crystal  space group  case  method  remark  result
ScInO₃  R32  -  LDA  -  computed direct band gap 2.829 eV
HfAl₂SrO₆  Imm2  -  MACE-MPA-0 (machine-learned potential)  without LO-TO splitting  highest-frequency Γ mode without LO–TO splitting 763 cm^-1
Fe₃MnB₄  Pm  -  WC  -  density of electronic states g(E) within roughly 0.2 eV on either side of the Fermi level 0.614 states/eV per atom; spin polarisation in the vicinity of the Fermi level -61.45 %; largest on-site spin moment 1.632 μB
Ni₃Fe₂Mn  Pmmm  -3.6% (100) biaxial strain  PBEsol  -  longest center-to-vertex distance in the Ni coordination polyhedron 2.515 angstrom; out-of-plane strain normal to (100) 2.381 %